Computed values

Compound, Case, Method, Shortest Fe-C distance to the leaving ligand in the reactant [Å], Maximum Fe–C bond distance to the dissociating ligand in the undissociated reactant [Å], Summed Wiberg-Mayer bond order to the departing ligand, net Bader charge on the leaving group in the reactant [e], ΔE_elec for dissociation into unrelaxed fragments [kJ mol⁻¹]
the gas-phase reaction Fe(MeCp)2 → Fe(MeCp) + MeCp, -, PBE0-D3(BJ), 2.030, 2.039, 1.64, -0.39, 492
gas-phase reaction Fe(EtCp)2 → Fe(EtCp) + EtCp, -, PBE0-D3(BJ), 2.032, 2.052, 1.64, -0.39, 490
gas-phase reaction Fe(C6H6)(C4H6) → Fe(C4H6) + C6H6, C4H6: butadiene, PBE0-D3(BJ), 2.055, 2.081, 1.82, -0.23, 225
gas-phase reaction Fe(C6H6)(cod) → Fe(C6H6) + cod, "cod: 1,5-cyclooctadiene", PBE0-D3(BJ), 2.037, 2.045, 2.02, -0.49, 358